DFT results

Task: estimate the RPBE result for a (310)-oriented AgAu2InSb2 surface (space group Cmcm, no. 63) (remark: relaxed again to a volume 8% larger than its try's).
Answer: energy of sulfur adsorption with the revised Perdew–Burke–Ernzerhof (RPBE) functional -0.09 eV